First-principles data

[transition-state theory on rev-vdW-DF2//r²SCAN+rVV10] amorphous Si3N4, surface groups: 4.3 NH2/nm² + 4.3 NH/nm², reaction N-H* + TiBr4 → N-TiBr3* + HBr, 1.16 nm² supercell, gas pressure 10 Pa (remark: this method missed its lab check on sticking probabilities; includes a surface proton's move; its edge-sharing tetrahedra may be unusually reactive; one patch of a glass that a learned potential made; the saddle may be that of another motion; the slab has a lower form): Arrhenius activation energy E_a with the adsorbed state as initial state, T = 250 °C = 1.00 eV, log10(k/s⁻¹) from the adsorbed state at 250 °C = 3.5
[transition-state theory on ωB97M-V//r²SCAN+rVV10] methylated a-SiO2 representing SiOCH, with surface densities of 2.8 nm⁻² for Si-CH3 and 1.4 nm⁻² for OH, reaction C-H* + RuO4 → C-(RuO4·H)* at a full inhibitor layer of methanesulfonic acid (bound by MeSO3H + OH* → CH3SO3* + H2O; 0.7 per nm²), 1.45 nm² supercell, gas pressure 10 Pa (remark: not checked against measurements; one patch of a glass that a learned potential made; the slab may have a lower form; with estimated vibrations): Arrhenius activation energy E_a with the adsorbed state as initial state, T = 250 °C = 1.19 eV, log10(k/s⁻¹) from the adsorbed state at 250 °C = 0.2, log10 of the reverse rate constant in s⁻¹ at 250 °C = -12.2, log10 of the forward rate per site in s⁻¹ at 250 °C, ignoring the reverse reaction = -7.5
[transition-state theory on r²SCAN+rVV10] clean (110) facet of W, reaction SiMe3(OMe) → C4H11OSi* + H* (by C-H scission; SiMe3(OMe) = methoxytrimethylsilane), 1.13 nm² supercell, gas pressure 10 Pa (remark: this method missed its lab check on sticking probabilities): Arrhenius activation energy E_a with the adsorbed state as initial state, T = 250 °C = 0.22 eV, log10 of the forward prefactor in s⁻¹ at 250 °C, with the adsorbed state as the initial state = 12.4, log10(k/s⁻¹) from the adsorbed state at 250 °C = 10.4, log10 of the reverse rate constant in s⁻¹ at 250 °C = -1.9, log10 of the reactive sticking coefficient at 250 °C = 0.0
[transition-state theory on optB88-vdW//r²SCAN+rVV10] OH-terminated amorphous TiO2 (4.1 groups/nm²) with Mo(CO)5* from Mo(CO)6 adsorption (CO given off as the byproduct), reaction Mo(CO)5* + H2 → Mo(CO)5(H2) (which leaves the surface), 1.46 nm² supercell, gas pressure 10 Pa (remark: not checked against measurements; one patch of a glass that a learned potential made): Arrhenius activation energy E_a with the adsorbed state as initial state, T = 250 °C = 0.72 eV, log10(k/s⁻¹) from the adsorbed state at 250 °C = 4.5, log10 of the reverse rate constant in s⁻¹ at 250 °C = 8.5, E_A (Arrhenius) for volatile product desorption at 250 °C = 0.68 eV, log10 k_des (k_des in s⁻¹) for the gaseous product at 250 °C = 11.4, log10 of the reactive sticking coefficient at 250 °C = -8.0
[transition-state theory on ωB97M-V//r²SCAN+rVV10] amorphous HfO2 with 6.7 OH/nm², reaction HfCl4 → HfCl3* + Cl* at a full inhibitor layer of (dimethylamino)trimethylsilane (bound by SiMe3(NMe2) + H* → SiC3H9* + C2H7N; 2.5 per nm²), 1.19 nm² supercell, gas pressure 10 Pa (remark: not checked against measurements; a higher saddle may lie on the way; from a constrained structure, not a true saddle; one patch of a glass that a learned potential made; with estimated vibrations): Arrhenius activation energy E_a with the adsorbed state as initial state, T = 250 °C = 0.30 eV, log10(k/s⁻¹) from the adsorbed state at 250 °C = 10.5, log10 of the reverse rate constant in s⁻¹ at 250 °C = 8.2, log10 of the forward rate per site in s⁻¹ at 250 °C, ignoring the reverse reaction = 4.1
[transition-state theory on optB88-vdW//r²SCAN+rVV10] amorphous Al2O3 with 7.2 OH/nm², reaction Mo(CO)6 → Mo(CO)5* + CO at a full inhibitor layer of trichloro(propyl)silane (bound by Si(nPr)Cl3 + H* → SiC3H7Cl2* + HCl; 2.7 per nm²), less one molecule per cell,, 1.11 nm² supercell, gas pressure 10 Pa (remark: not checked against measurements; an unconfirmed saddle; one patch of a glass that a learned potential made; the slab has a lower form; with estimated vibrations): Arrhenius activation energy E_a with the adsorbed state as initial state, T = 250 °C = 1.52 eV, log10(k/s⁻¹) from the adsorbed state at 250 °C = -2.9, log10 of the reverse rate constant in s⁻¹ at 250 °C = 6.9, log10 of the reactive sticking coefficient at 250 °C = -10.4
[transition-state theory on r²SCAN+rVV10] OH-covered Cu2O(100) (5.6 bridging OH per nm²), a model for native Cu oxide, reaction O-H* + Ru(tmm)(CO)3 → O-Ru(CO)3(tmm·H)* (Ru(tmm)(CO)3 = tricarbonyl(trimethylenemethane)ruthenium) at a full inhibitor layer of aniline (bound by aniline + OH* → C6H6N* + H2O; 4.2 per nm²), 1.43 nm² supercell, gas pressure 10 Pa (remark: not checked against measurements; from a constrained structure, not a true saddle; with estimated vibrations): Arrhenius activation energy E_a with the adsorbed state as initial state, T = 250 °C = 3.93 eV, log10 of the forward prefactor in s⁻¹ at 250 °C, with the adsorbed state as the initial state = 12.9, log10(k/s⁻¹) from the adsorbed state at 250 °C = -24.9, log10 of the reactive sticking coefficient at 250 °C = -38.6
[transition-state theory on optB88-vdW//r²SCAN+rVV10] clean (110) facet of Mo, reaction Ru(tmm)(CO)3 → C7H5O3Ru* + H* (by C-H scission; Ru(tmm)(CO)3 = tricarbonyl(trimethylenemethane)ruthenium) at a full inhibitor layer of ethanol (bound by EtOH → C2H5O* + ½ H2; 5.9 per nm²), 1.54 nm² supercell, gas pressure 10 Pa (remark: not checked against measurements; an unconfirmed saddle; the inhibitors move aside, over an unknown barrier; with estimated vibrations): Arrhenius activation energy E_a with the adsorbed state as initial state, T = 250 °C = 0.67 eV, log10(k/s⁻¹) from the adsorbed state at 250 °C = 4.2, log10 of the reverse rate constant in s⁻¹ at 250 °C = 6.1, log10 of the reactive sticking coefficient at 250 °C = -9.2
[transition-state theory on rev-vdW-DF2//r²SCAN+rVV10] bare Ru(0001), reaction Hf(MeCp)2Me(OMe) → C14H19HfO* + H* (by C-H scission; Hf(MeCp)2Me(OMe) = methoxo(methyl)bis(methylcyclopentadienyl)hafnium) at a full inhibitor layer of ethanol (bound by EtOH → C2H5O* + ½ H2; 5.7 per nm²), 1.57 nm² cell, gas at 10 Pa (remark: not checked against measurements; an unconfirmed saddle; with estimated vibrations): Arrhenius activation energy E_a with the adsorbed state as initial state, T = 250 °C = 1.57 eV, log10(k/s⁻¹) from the adsorbed state at 250 °C = -4.6, log10 of the reverse rate constant in s⁻¹ at 250 °C = 9.4, log10 of the reactive sticking coefficient at 250 °C = -19.4
[transition-state theory on HSE06-D3(BJ)//r²SCAN+rVV10] AlN(0001), with NH2 on three in four of the top Al atoms and NH3 on the rest, reaction N-H* + Ru(cymene)(chd) → N-Ru(cymene)(chd·H)* (Ru(cymene)(chd) = (1,3-cyclohexadiene)(p-cymene)ruthenium), 1.00 nm² cell, gas at 10 Pa (remark: r2SCAN+rVV10 missed its lab check on sticking probabilities; a higher saddle may lie on the way; a lower path may exist; crowded by its periodic images; the polar slab has an unscreened field): Arrhenius activation energy E_a with the adsorbed state as initial state, T = 250 °C = 2.25 eV, log10(k/s⁻¹) from the adsorbed state at 250 °C = -9.7, log10 of the forward rate per site in s⁻¹ at 250 °C, ignoring the reverse reaction = -15.3
[transition-state theory on HSE06-D3(BJ)//r²SCAN+rVV10] Co native oxide surface model: wurtzite CoO(0001), 5.7 OH/nm², all bridging, reaction Mo(CO)6 → Mo(CO)5* + CO, 1.40 nm² supercell, gas pressure 10 Pa (remark: r2SCAN+rVV10 missed its lab check on sticking probabilities): Arrhenius activation energy E_a with the adsorbed state as initial state, T = 250 °C = 1.39 eV, log10(k/s⁻¹) from the adsorbed state at 250 °C = -1.6, log10 of the reverse rate constant in s⁻¹ at 250 °C = 9.7, log10 of the reactive sticking coefficient at 250 °C = -12.9
[transition-state theory on r²SCAN+rVV10] Si(100)-(2×1), with one H on each dimer atom, reaction Si-H* + SiH3(NSi2H6) → Si-SiH3* + disilazane, 1.18 nm² cell, gas at 10 Pa (remark: this method missed its lab check on sticking probabilities): Arrhenius activation energy E_a with the adsorbed state as initial state, T = 250 °C = 1.71 eV, log10 of the forward prefactor in s⁻¹ at 250 °C, with the adsorbed state as the initial state = 11.9, log10(k/s⁻¹) from the adsorbed state at 250 °C = -4.6, log10 of the reverse rate constant in s⁻¹ at 250 °C = -1.7, log10 of the reactive sticking coefficient at 250 °C = -18.5
[transition-state theory on rev-vdW-DF2//r²SCAN+rVV10] TiN (100), bare, reaction [C5H4N]* + Ru(EtCp)2 → EtCp* + [C5H4N]Ru(EtCp)* (Ru(EtCp)2 = bis(ethylcyclopentadienyl)ruthenium) at a full inhibitor layer of pyridine (bound by pyridine → C5H4N* + ½ H2; 4.5 per nm²), less one molecule per cell,, 1.78 nm² supercell, gas pressure 10 Pa (remark: not checked against measurements; a structure isn't fully relaxed; from a constrained structure, not a true saddle; its electronic state is in doubt; with estimated vibrations): Arrhenius activation energy E_a with the adsorbed state as initial state, T = 250 °C = 6.02 eV, log10(k/s⁻¹) from the adsorbed state at 250 °C = -44.5
[transition-state theory on rev-vdW-DF2//r²SCAN+rVV10] bare Cu(111), reaction Ru(tmm)(CO)3 → Ru(CO)3* + tmm* (Ru(tmm)(CO)3 = tricarbonyl(trimethylenemethane)ruthenium) at a full inhibitor layer of hexanethiol (bound by HexSH → C6H13S* + ½ H2; 6.1 per nm²), 1.48 nm² cell, gas at 10 Pa (remark: not checked against measurements; from a constrained structure, not a true saddle; the inhibitors move aside, over an unknown barrier; with estimated vibrations): Arrhenius activation energy E_a with the adsorbed state as initial state, T = 250 °C = 8.08 eV, log10(k/s⁻¹) from the adsorbed state at 250 °C = -64.6, log10 of the reactive sticking coefficient at 250 °C = -81.0
[transition-state theory on HSE06-D3(BJ)//r²SCAN+rVV10] amorphous MoO3 with 4.1 OH per nm² (a model of molybdenum's native oxide), reaction O-H* + Ru(dmbd)(CO)3 → O-Ru(CO)3(dmbd·H)* (Ru(dmbd)(CO)3 = tricarbonyl(2,3-dimethylbutadiene)ruthenium), 1.46 nm² cell, gas at 10 Pa (remark: r2SCAN+rVV10 missed its lab check on sticking probabilities; a lower path may exist; a structure isn't fully relaxed; an electron probably moves on adsorption; its electronic state is in doubt; one patch of a glass that a learned potential made; the path was followed in a higher electronic state): Arrhenius activation energy E_a with the adsorbed state as initial state, T = 250 °C = 0.48 eV, log10(k/s⁻¹) from the adsorbed state at 250 °C = 8.9, log10 of the forward rate per site in s⁻¹ at 250 °C, ignoring the reverse reaction = 1.6
[transition-state theory on rev-vdW-DF2//r²SCAN+rVV10] bare C54-phase TiSi2(001), reaction [C4H9S]* + Hf(NMe2)4 → NMe2* + [C4H9S]Hf(NMe2)3 (Hf(NMe2)4 = tetrakis(dimethylamido)hafnium) at a full inhibitor layer of butanethiol (bound by BuSH → C4H9S* + H*; 5.1 per nm²), less one molecule per cell,, 1.57 nm² supercell, gas pressure 10 Pa (remark: not checked against measurements; from a constrained structure, not a true saddle; the slab has a lower form; the true top may be higher; with estimated vibrations): Arrhenius activation energy E_a with the adsorbed state as initial state, T = 250 °C = 2.47 eV, log10(k/s⁻¹) from the adsorbed state at 250 °C = -15.7, log10 of the reactive sticking coefficient at 250 °C = -29.3